Calculated properties

1. amorphous SiO2 with 4.1 OH per nm², band of the symmetric Ru-C stretch of CH bonded to two C and Ru (mixed with the Ru-O stretch of OH bonded to Ru and Si; one mode per cell) at the reacting site before the step O-H* + O-Ru(C5H5)* → (O)2Ru* + CpH (earlier: RuCp2 binds at O-H and loses Cp as CpH), 1.5 nm² cell: rev-vdW-DF2 (remark: not checked against measurements; one small patch, and a learned potential made the glass; less sure, as it couples to atoms that were held) infrared intensity per cell for polarization perpendicular to the surface 0.4 km/mol
2. otherwise bare Si(001)(2×1) capped by a single Ge layer, band of the bend of GeH bonded to Ge and two Si (2 modes per cell) at the reacting site after the step SiH2* → SiH* + H* (bridging neighbouring atoms of two dimers in one row (Ge and Ge)), supercell cross-section 2.4 nm²: PBEsol (remark: not checked against measurements; the product may have lower forms; rough, from few k-points) absolute IR intensity A per cell (E ∥ surface, both directions summed) 590 km/mol
3. amorphous Si₃N₄ with surface NH₂ (4.3 nm⁻²) and NH (4.3 nm⁻²), band of the umbrella of CH3 bonded to N (6 modes per cell) at the reacting site after the step N-H* + Hf(NMe2)4 → N-Hf(NMe2)3* + HNMe2, supercell cross-section 1.2 nm²: PBEsol (remark: not checked against measurements; one small patch, and a learned potential made the glass; the product may have lower forms; rough, from few k-points) absolute IR intensity A per cell (E ∥ surface, both directions summed) 100 km/mol